| crystal | system | method | remark | E_seg relative to the same defect in bulk MoSi2 (negative = bound) [eV] |
|---|---|---|---|---|
| diffusion of the interstitial F along the coincidence interface of tetragonal MoSi2(110) with β-Si3N4(0001) | near-coincidence 3:1 cell, rotated through 29.9°, Si3N4 layer under 3.1% and 2.8% in-plane strain | PBEsol | the same calculation in r2SCAN missed its lab check; an idealized interface; some host atoms leave their sites in the lowest form | -4.71 |
| diffusion of the interstitial O along the (114)[1-10] symmetric tilt grain boundary in C11b MoSi2 | - | RPBE | not checked against measurements | -2.51 |
| diffusion of the Mo self-interstitial along the coincidence interface of tetragonal MoSi2(110) with N-terminated wurtzite AlN(000-1) | near-coincidence 4:9 cell, rotated through 0.1°, AlN layer under -2.8% and -3.1% in-plane strain | PBEsol | the same calculation in r2SCAN missed its lab check; an idealized interface; the defect's lowest form includes an antisite, and might come apart | -6.86 |
| diffusion of the interstitial N along the coincidence interface of tetragonal MoSi2(110) with Si-terminated 3C-SiC(111) | near-coincidence 4:9 cell, rotated through 0.1°, SiC layer under -2% and -2.3% in-plane strain | PBEsol | the same calculation in r2SCAN missed its lab check; an idealized interface | -4.17 |
| diffusion of the pair of substitutional Cl and a vacancy on Si sites along the coincidence interface of tetragonal MoSi2(110) with Ta-terminated WC-type TaN(0001) | near-coincidence 4:9 cell, rotated through 0.1°, TaN layer under 2.8% and 2.5% in-plane strain | r2SCAN | this method missed its lab check; an idealized interface | -2.22 |